Simulation summary

crystal  symmetry  theory  density of states within about 0.4 eV of the Fermi energy [states/eV per atom]  maximum site-projected spin moment [μ_B]  lab value
USb<sub>2</sub>  P4/nmm  PBEsol  2.167  1.766  ordered moment 1.9 μB (ZrSiS type, for U)